Computed values

Compound  Symmetry  System  Method  Remark  Result
monoclinic HfO$_2$  P2$_1$/c  complex of an oxygen vacancy defect and a substitutional sulfur impurity at the oxygen site, O sites: CN = 3 to Hf, d$_{avg}$ = 2.08 Å, and CN = 3 to Hf, d$_{avg}$ = 2.08 Å, M = 0 μB (q = +2), 1 μB (q = +1), metastable at q = +1  HSE06 + one-dimensional multiphonon theory  it has rearranged away from the named sites; from an extrapolated curve; near or past the s-wave limit, so it only shows fast capture; depends on where the coupling is taken; such values missed their lab check badly, and real capture can be far faster  direct multiphonon-emission cross section for conduction-band electron capture at 300 K, q = +2 4.5e-14 cm²; direct multiphonon-emission cross section for conduction-band electron capture at 150 K, q = +2 6.3e-14 cm²; direct multiphonon-emission cross section for conduction-band electron capture at 450 K, q = +2 4e-14 cm²; electron trapping coefficient at 300 K via direct multiphonon emission, trap charge state +2 prior to capture 4.2e-07 cm³/s; E$_a$ of the electron capture cross section around 300 K, defect initially in charge state +2 -0.01 eV
4H-SiC  -  complex of interstitial fluorine and a carbon antisite on the silicon site, hexagonal Si site, spin moment 0 μB in charge state +1 and 1 μB in charge state 0  HISS + one-dimensional multiphonon theory with HSE06 coupling  one charge is never the lowest (negative U); other routes probably dominate; such values missed their lab check badly, and real capture can be far faster  σ$_p$(T = 300 K) for direct multiphonon capture of a hole at a defect of charge 0 1.1e-20 cm²
bixbyite In$_2$O$_3$  -  substitutional osmium impurity at the indium site, In site with 6 O ligands, mean bond length 2.18 Å, net spin moment 2 μB when the charge is +3 and 3 μB when it is +2, metastable geometry at charge +3  HSE06 + one-dimensional multiphonon theory  the carrier changes its orbital on the way; other routes probably dominate; such values missed their lab check badly, and real capture can be far faster  direct multiphonon-emission cross section for conduction-band electron capture at 300 K, q = +3 1.1e-19 cm²; direct multiphonon-emission cross section for conduction-band electron capture at 150 K, q = +3 1.9e-20 cm²; direct multiphonon-emission cross section for conduction-band electron capture at 450 K, q = +3 7.2e-19 cm²; electron trapping coefficient at 300 K via direct multiphonon emission, trap charge state +3 prior to capture 2.7e-12 cm³/s; E$_a$ of the electron capture cross section around 300 K, defect initially in charge state +3 0.11 eV
Si-I  -  complex of a gallium substitutional and a gallium substitutional, total magnetic moment 1 μB for q = -1 and 0 μB for q = -2  r2SCAN + one-dimensional multiphonon theory with HSE06 coupling  the pair isn't bound at some charges; other routes probably dominate; such values missed their lab check badly, and real capture can be far faster  direct multiphonon-emission cross section for conduction-band electron capture at 300 K, q = -1 5.3e-20 cm²
ZrHfO$_4$  Pc  complex of an oxygen vacancy defect and an oxygen vacancy defect, O sites coordinated by 2 Hf + 2 Zr (mean bond 2.19 Å) and by 2 Hf + 2 Zr (mean bond 2.19 Å), magnetic moment 0 μB for q = 0 and 1 μB for q = -1, q = 0 in its metastable geometry  DD-r2SCAN + one-dimensional multiphonon theory with HSE06 coupling  one charge is never the lowest (negative U); from an extrapolated curve; such values missed their lab check badly, and real capture can be far faster  direct multiphonon-emission cross section for conduction-band electron capture at 300 K, q = 0 2.9e-15 cm²
anatase (TiO$_2$)  -  substitutional nitrogen impurity at the oxygen site, total magnetic moment 1 μB for q = 0 and 0 μB for q = -1  HSE06 + one-dimensional multiphonon theory  one charge is never the lowest (negative U); other routes probably dominate; depends on where the coupling is taken; such values missed their lab check badly, and real capture can be far faster  direct multiphonon-emission cross section for conduction-band electron capture at 300 K, q = 0 3e-19 cm²; direct multiphonon-emission cross section for conduction-band electron capture at 150 K, q = 0 2.7e-19 cm²; direct multiphonon-emission cross section for conduction-band electron capture at 450 K, q = 0 4e-19 cm²; electron trapping coefficient at 300 K via direct multiphonon emission, trap charge state 0 prior to capture 3.8e-12 cm³/s; E$_a$ of the electron capture cross section around 300 K, defect initially in charge state 0 0.01 eV
A-type La$_2$O$_3$  -  substitutional titanium impurity at the lanthanum site, total magnetic moment 1 μB for q = +2 and 0 μB for q = +1  DD-r2SCAN + one-dimensional multiphonon theory with HSE06 coupling  the host also self-traps holes; from an extrapolated curve; such values missed their lab check badly, and real capture can be far faster  σ$_p$(T = 300 K) for direct multiphonon capture of a hole at a defect of charge +1 9.7e-17 cm²
α-GaN  -  complex of a substitutional fluorine impurity at the nitrogen site and a substitutional arsenic impurity at the nitrogen site, total magnetic moment 1 μB for q = +1 and 0 μB for q = 0  r2SCAN + one-dimensional multiphonon theory with HSE06 coupling  one charge is never the lowest (negative U); from an extrapolated curve; such values missed their lab check badly, and real capture can be far faster  σ$_p$(T = 300 K) for direct multiphonon capture of a hole at a defect of charge 0 3.4e-16 cm²
α-Al2O3  R-3c  Zr on Al's site, net spin 0 μB at charge +1 and 1 μB at charge 0  r2SCAN + one-dimensional multiphonon theory with HSE06 coupling  other routes probably dominate; depends on where the coupling is taken; such values missed their lab check badly, and real capture can be far faster  direct multiphonon-emission cross section for conduction-band electron capture at 300 K, q = +1 4.6e-15 cm²